In experiments on unstrained B (β-rhombohedral, R-3m), the hole mass is 1.8 m_e. Calculations on alpha-B (R-3m) (+3.6% shear strain between [1-100] and [0001]) with WC yield a hole conductivity effective mass (directional harmonic mean) of 0.280 m_e. With LDA, we obtain for orthorhombic GaAl$_{2}$BP$_{4}$ (Pmm2, No. 25) a hole conductivity effective mass (directional harmonic mean) of 0.294 m_e. Calculations on tetragonal Li$_{2}$PtF$_{6}$ (lithium hexafluoroplatinate(IV)) (P4$_{2}$/mnm, No. 136) with PW91 (remark: doubtful) yield a hole conductivity effective mass (directional harmonic mean) of 5.053 m_e. Calculations on α-quartz-type FePO4 (P3121) with SCAN (remark: not the ground state; doubtful) yield a hole conductivity effective mass (directional harmonic mean) of 3.830 m_e. With PBE, we obtain for monoclinic MgZn$_{2}$O$_{3}$ (C2, No. 5) a hole conductivity effective mass (directional harmonic mean) of 0.739 m_e. Calculations on rhombohedral ZnBi$_{2}$SiO$_{6}$ (R3, No. 146) with PBEsol yield a hole conductivity effective mass (directional harmonic mean) of 1.329 m_e. Calculations on monoclinic ScCu$_{2}$InO$_{4}$ (P2/m, No. 10) with LAK (remark: doubtful) yield a hole conductivity effective mass (directional harmonic mean) of 4.137 m_e. Calculations on Mg2TiGeO6 (R3) with PBEsol yield a hole conductivity effective mass (directional harmonic mean) of 1.596 m_e. With PBEsol, we obtain for monoclinic ordered Ge$_{2.5}$Si$_{0.5}$N$_{4}$ (Pm, No. 6) (uniaxial [010] strain of -0.5%) (remark: doubtful) a hole conductivity effective mass (directional harmonic mean) of 4.864 m_e. Experimentally, GaN (P63mc) has a Young's modulus of 295 GPa (nanoindentation). Experimentally, GaN (hexagonal, P63mc) has a shear modulus of 121 GPa (Voigt average of measured single-crystal stiffnesses). Experimentally, GaN (zincblende, wurtzite) has a hole mass of 0.6 m_e (300 K). Calculations on hexagonal GaN (gallium nitride) (P$\bar{6}$m2, No. 187) with LDA (remark: doubtful: it relaxed to a cell whose proportions differ from the given one's by over 8%) yield a hole conductivity effective mass (directional harmonic mean) of 1.293 m_e, a G$_{VRH}$ of 45.62 GPa, an E$_{VRH}$ of 121.2 GPa, a stiffness matrix element C11 of 439.6 GPa and a stiffness matrix element C12 of 310.0 GPa. Calculations on orthorhombic ordered Zr$_{0.5}$Ti$_{0.5}$O$_{2}$ (Cmmm, No. 65) (biaxial ε$_{∥}$ = -0.5%, (001) plane) with LDA yield a hole conductivity effective mass (directional harmonic mean) of 1.814 m_e. With PBEsol, we obtain for orthorhombic ordered Mg$_{0.5}$Zn$_{0.5}$Sn$_{2}$O$_{5}$ (Amm2, No. 38) (remark: doubtful) a hole conductivity effective mass (directional harmonic mean) of 1.594 m_e. With PBEsol+D3(BJ), we obtain for matlockite-type lanthanum oxychloride (biaxial ε$_{∥}$ = +4.5%, (100) plane) (remark: doubtful) a hole conductivity effective mass (directional harmonic mean) of 1.024 m_e. With PBEsol, we obtain for orthorhombic K$_{2}$LiVS$_{4}$ (Fddd, No. 70) (biaxial ε$_{∥}$ = +2%, (001) plane) a hole conductivity effective mass (directional harmonic mean) of 1.792 m_e, a strain energy per atom of 1.693 meV per atom and an average in-plane stress (σ$_{xx}$ + σ$_{yy}$)/2 (tensile > 0) of 0.683 GPa. Calculations on trigonal ordered In$_{0.5}$Ga$_{0.5}$N (P3m1, No. 156) (sheared by +3.6% between the [0001] and [1$\bar{1}$00] axes) with PW91 yield a hole conductivity effective mass (directional harmonic mean) of 0.164 m_e. With LDA, we obtain for tetragonal ordered Ga$_{0.5}$Al$_{0.5}$P (P$\bar{4}$m2, No. 115) a hole conductivity effective mass (directional harmonic mean) of 0.261 m_e. Calculations on trigonal Ba$_{2}$NF (P$\bar{3}$m1, No. 164) with PW91 yield a hole conductivity effective mass (directional harmonic mean) of 2.374 m_e. Calculations on orthorhombic Be$_{2}$ZnF$_{6}$ (C222, No. 21) (biaxial ε$_{∥}$ = +2.4%, (001) plane) with r2SCAN yield a hole conductivity effective mass (directional harmonic mean) of 4.292 m_e, a strain energy per atom of 1.828 meV per atom and an average in-plane stress (σ$_{xx}$ + σ$_{yy}$)/2 (tensile > 0) of 0.996 GPa. With GLLB-SC, we obtain for an atomically thin sheet of InS (indium monosulfide) (with the lattice vectors of InSe) a hole conductivity effective mass (directional harmonic mean) of 0.586 m_e. With PBE, we obtain for Na2BiSbO6 (R3) (-1% biaxial strain in the (0001) plane) (remark: doubtful) a hole conductivity effective mass (directional harmonic mean) of 6.579 m_e. Calculations on monoclinic ordered In$_{0.5}$Sc$_{0.5}$N (C2/m, No. 12) with PBE (remark: doubtful) yield a hole conductivity effective mass (directional harmonic mean) of 0.375 m_e. With PBEsol, we obtain for rhombohedral Y$_{2}$Sc$_{3}$In$_{2}$N$_{7}$ (R3m, No. 160) (biaxial ε$_{∥}$ = -1%, (0001) plane) a hole conductivity effective mass (directional harmonic mean) of 0.419 m_e, a strain energy per atom of 3.478 meV per atom and an average in-plane stress (σ$_{xx}$ + σ$_{yy}$)/2 (tensile > 0) of -4.350 GPa. With PBEsol, we obtain for SnSi3O8 (P3) (-3% biaxial strain in the (0001) plane) a hole conductivity effective mass (directional harmonic mean) of 2.232 m_e, a strain energy per atom of 6.557 meV per atom and an average in-plane stress (σ$_{xx}$ + σ$_{yy}$)/2 (tensile > 0) of -1.817 GPa. With PBE, we obtain for Ga2Al3As5 (R3m) (on the lattice of In2Al3As5) (remark: doubtful: the gap is so narrow that the bands may be inverted) a hole conductivity effective mass (directional harmonic mean) of 0.053 m_e.